First-principles data

We ran DFT (PBEsol) on Fe₅Pt₂PdNi₂ in #123 (-1.2% equibiaxial strain in (100)) (remark: doubtful) and found that its elastic strain energy is 5.013 meV per atom. When yttrium pentaphosphide in #11 (uniaxial [100] strain of +2%) is calculated with r2SCAN meta-GGA, the elastic strain energy is 2.350 meV per atom and the uniaxial normal stress (compression negative) is 1.913 GPa. When LiLu₂NbO₆ in #14 (+0.8% equibiaxial strain in (010)) is calculated with DFT (PBEsol), the elastic strain energy is 0.732 meV per atom and the average in-plane stress (σ_xx + σ_yy)/2 (tensile > 0) is 1.262 GPa. We ran rVV10 on bismuthyl fluoride in #166 (sheared by +3% between the [11̄00] and [0001] axes) and found that its elastic strain energy is 1.613 meV per atom and its shear stress τ is 1.078 GPa. When Nb₂SiC in #194 (-1% equibiaxial strain in (0001)) is calculated with PET-OMAD-S (machine-learned potential), the elastic strain energy is 1.938 meV per atom and the average in-plane stress (σ_xx + σ_yy)/2 (tensile > 0) is -2.194 GPa. When hexagonal-diamond germanium (sheared by +1.5% between the [0001] and [11̄00] axes) is calculated with MACE-MPA-0 (machine-learned potential), the elastic strain energy is 0.688 meV per atom and the shear stress τ is 0.621 GPa. When USiS in #129 (+1.6% equibiaxial strain in (001)) is calculated with PET-OMat-S (machine-learned potential), the elastic strain energy is 8.301 meV per atom and the average in-plane stress (σ_xx + σ_yy)/2 (tensile > 0) is 4.217 GPa. When CuFeO2 in C2/m (-1.2% biaxial strain in the (001) plane) is calculated with MACE-MPA-0 (machine-learned potential) (remark: doubtful), the elastic strain energy is 2.549 meV per atom and the average in-plane stress (σ_xx + σ_yy)/2 (tensile > 0) is -2.953 GPa. We ran SevenNet-l3i5+D3(BJ) (machine-learned potential) on Rb₂Sn₂O₃ in #166 (sheared by +3.6% between the [11̄00] and [0001] axes) and found that its elastic strain energy is 1.191 meV per atom and its shear stress τ is 0.459 GPa. When calcium pyroniobate in #12 (+1% equibiaxial strain in (001)) is calculated with MACE-MPA-0 (machine-learned potential), the elastic strain energy is 0.944 meV per atom and the average in-plane stress (σ_xx + σ_yy)/2 (tensile > 0) is 0.894 GPa. We ran CHGNet 0.3.0+D3(BJ) (machine-learned potential) on beta-gallium monosulfide (uniaxial strain ∥ [112̄0]: +1.5%, transverse dimensions constant) and found that its elastic strain energy is 1.465 meV per atom and its uniaxial normal stress (compression negative) is 1.322 GPa. When YSc₂In₂N₅ in #160 (uniaxial [0001] strain of +0.5%) is calculated with MACE-MPA-0 (machine-learned potential), the elastic strain energy is 0.311 meV per atom and the uniaxial normal stress (compression negative) is 1.550 GPa.